- SrPbF4 (space group R-3m), (11-20) surface, 4.1 Å thick: DFT-PBE (remark: doubtful: it includes the strain energy of another functional's geometry) surface energy 0.30 J/m2
- Si2CGe (space group R3m), (11-20) surface, 6.9 Å film: revPBE (remark: doubtful: it includes the strain energy of another functional's geometry) surface energy 0.43 J/m2
- dhcp Pd (space group P63/mmc), (10-10) surface, 7.1 Å film: DFT-PBEsol surface energy 1.78 J/m2; vs experiment: Pd (fcc, Fm-3m): mean surface energy 2.1 J/m²
- Li2AgSb (space group Cmcm), (100) surface, 8.1 Å thick: PET-OMat-S (machine-learned potential) surface energy 0.36 J/m2